Computed values

| Formula | Space group | Theory | Cell volume per atom [A^3/atom] |
|---|---|---|---|
| Tl8Si3Te3Se7 | P1, triclinic | r2SCAN+rVV10 | 31.3 |